With hybrid DFT (HSE06), we obtain for ordered Rb0.5K1.5OsO3 in No. 147 a sizes of the largest moments within atomic spheres (Os) of 0.73 μB and a sizes of the largest moments within atomic spheres (O) of 0.18 μB. With hybrid DFT (HSE06), we obtain for Ba2CuZnCr2F14 in No. 15 a sizes of the largest moments within atomic spheres (Cr) of 2.41 μB and a sizes of the largest moments within atomic spheres (Cu) of 0.83 μB. With hybrid DFT (HSE06), we obtain for CrHfF6 in I4/mmm a sizes of the largest moments within atomic spheres (Cr) of 3.18 μB. Calculations on AgCuPO4 in No. 61 with hybrid DFT (HSE06) yield a sizes of the largest moments within atomic spheres (Cu) of 0.77 μB. Calculations on Ra2LaCu2CoO7 in No. 47 with hybrid DFT (HSE06) yield a sizes of the largest moments within atomic spheres (Co) of 1.70 μB and a sizes of the largest moments within atomic spheres (Cu) of 0.67 μB. With hybrid DFT (HSE06), we obtain for Na2Ag(CO3)2 in No. 14 a sizes of the largest moments within atomic spheres (Ag) of 0.49 μB. With hybrid DFT (HSE06), we obtain for BaCu(TeO3)2 in C2/c a sizes of the largest moments within atomic spheres (Cu) of 0.72 μB. Calculations on KCoInCl6 in No. 5 with hybrid DFT (HSE06) yield a sizes of the largest moments within atomic spheres (Co) of 2.69 μB. With hybrid DFT (HSE06), we obtain for RbCeMgBr6 in P-31c a sizes of the largest moments within atomic spheres (Ce) of 0.99 μB. Calculations on Cs2U2O5F2 in C2/m with hybrid DFT (HSE06) yield a sizes of the largest moments within atomic spheres (U) of 0.80 μB. With hybrid DFT (HSE06), we obtain for Ca3CuON2 in No. 123 a sizes of the largest moments within atomic spheres (N) of 0.27 μB and a sizes of the largest moments within atomic spheres (Cu) of 0.24 μB. With hybrid DFT (HSE06), we obtain for Mn2OCl2 in No. 70 a sizes of the largest moments within atomic spheres (Mn) of 4.10 μB. With hybrid DFT (HSE06), we obtain for Na2Fe(HPO3)2 in No. 62 a sizes of the largest moments within atomic spheres (Fe) of 3.50 μB. With hybrid DFT (HSE06), we obtain for AgSeCl4 in No. 15 a sizes of the largest moments within atomic spheres (Se) of 0.33 μB. Calculations on MnNbO4 in No. 119 with hybrid DFT (HSE06) yield a sizes of the largest moments within atomic spheres (Mn) of 3.44 μB. Calculations on Na4MnO4 in No. 2 with hybrid DFT (HSE06) yield a sizes of the largest moments within atomic spheres (Mn) of 2.38 μB. Calculations on Cs4Ni3O6 in No. 2 with hybrid DFT (HSE06) yield a sizes of the largest moments within atomic spheres (Ni) of 0.81 μB and a sizes of the largest moments within atomic spheres (O) of 0.11 μB. With hybrid DFT (HSE06), we obtain for TlSrTiCl6 in No. 9 a sizes of the largest moments within atomic spheres (Ti) of 0.82 μB. With hybrid DFT (HSE06), we obtain for Sr2Co(PO4)2 in P21/c a sizes of the largest moments within atomic spheres (Co) of 2.63 μB. Calculations on Li2CuHgF6 in No. 14 with hybrid DFT (HSE06) yield a sizes of the largest moments within atomic spheres (Cu) of 0.82 μB. Calculations on CaLaTi2O6 in Pc with hybrid DFT (HSE06) yield a sizes of the largest moments within atomic spheres (Ti) of 0.61 μB. Calculations on MgVF5 in No. 14 with hybrid DFT (HSE06) yield a sizes of the largest moments within atomic spheres (V) of 1.50 μB. Calculations on Bi2FeIrO8 in No. 65 with hybrid DFT (HSE06) yield a sizes of the largest moments within atomic spheres (Fe) of 3.99 μB, a sizes of the largest moments within atomic spheres (Ir) of 0.51 μB and a sizes of the largest moments within atomic spheres (O) of 0.10 μB. Calculations on Ag3MnCl2F6 in No. 12 with hybrid DFT (HSE06) yield a sizes of the largest moments within atomic spheres (Mn) of 2.54 μB, a sizes of the largest moments within atomic spheres (Ag) of 0.39 μB and a sizes of the largest moments within atomic spheres (Cl) of 0.12 μB.